{"compound": "N_O near the a-Al2O3/bixbyite In2O3(001) interface", "system": "7.2 Å from interface 1, on the bixbyite In2O3 side", "method": "r²SCAN", "remark": "one site in one model; shallow levels aren't counted; includes a wider rearrangement of the stack", "stable defect charge at EF = 0, with EF measured from the VBM of bixbyite In2O3 [e]": 3, "stable defect charge at EF − E_VBM = Eg in bixbyite In2O3 [e]": -1}